Simulation summary

Compound; Symmetry; Case; Functional; Debye temperature from elastic constants [K]
In1 V3; P4/mmm; -; DFT-PBEsol; 430.8
KNaPH; P3m1; -; AM05; 262.9
NbW5Mo; Fmm2; -; DFT-PBEsol; 379.7
Cu3 Pd3 Sn2; Pmmm; -; DFT (r2SCAN); 255.7
Mg3 Ti5; Cmmm; -; DFT-PBEsol; 393.0
FePtSe4; P21/c; on the lattice of FeNiSe4; DFT (r2SCAN); 348.0
CTi2; P-3m1; on the lattice of CV2; hybrid DFT (HSE06); 714.6
Cr3 N1 Ni1; P-4m2; -; DFT-PBEsol; 594.8
GaAl3P2Sb2; Amm2; -; PET-MAD-S 1.6 (machine-learned potential); 346.7
L12 MnPt3; Pm-3m; -; DFT-PBEsol; 326.5
Cu3 Rh5; Cmmm; -; hybrid DFT (HSE06); 395.1
Ca1 O1 Se2 Si1; P212121; -; DFT (r2SCAN); 305.9
Li2SiTe3; Imm2; -; vdW-DF-C09; 169.7
CuAgAsO3; Pc; -; DFT-PBEsol; 275.8
Ir1 Pt5 Ta1 W1; Amm2; with the lattice vectors of TaWIrCo5; DFT-PBEsol; 454.8
Cd1 N1 Zr3; Cmcm; -; DFT (r2SCAN); 397.0
Ru1 Y1; R-3m; -; PET-OMAD-S (machine-learned potential); 230.1
Hf2Mn; I4/mmm; on the lattice of Ta2Mn; DFT-PBEsol; 277.0
ZrCo2Al; Fm-3m; -; DFT (r2SCAN); 498.7
Bi1 La1 Na2 Se4; P2/m; -; DFT-PBEsol; 217.2
Li2Ta2SeS3; P3m1; -; DFT (r2SCAN); 384.0
Al2 Ca3 In4; C2/m; -; DFT (r2SCAN); 269.9
BaRuO3; P21/m; on the lattice of SrRuO3; DFT (r2SCAN); 445.2
As1 Ba4 Br5; Immm; -; DFT (r2SCAN); 160.6
Fe3Ni; Cmmm; -; MACE-MPA-0 (machine-learned potential); 432.8
InAlPBi; P3m1; -; DFT (r2SCAN); 212.7
Mo1 Nb1 Ta4; C2/m; with the lattice vectors of NbW4Mo; DFT (r2SCAN); 297.3
Ba1 Si1 Zn2; Cmcm; -; PET-OMat-S (machine-learned potential); 217.1
Hf2N2Se; Immm; -; SevenNet-0+D3(BJ) (machine-learned potential); 282.5
Ba1 O4 Sr1 Tl4; P2/m; -; rVV10; 174.8
Mg5 Se4 Te1; Immm; -; vdW-DF-cx; 359.2
La1 Si3; Pm-3m; -; DFT (LDA); 421.8